First-principles data

Q: What does GGA-PBE give for InGaAlP$_{3}$ (P3m1, #156) (biaxially strained by -2% in the (0001) plane)?
A: The cell volume per atom is 22.0 Å^3/atom.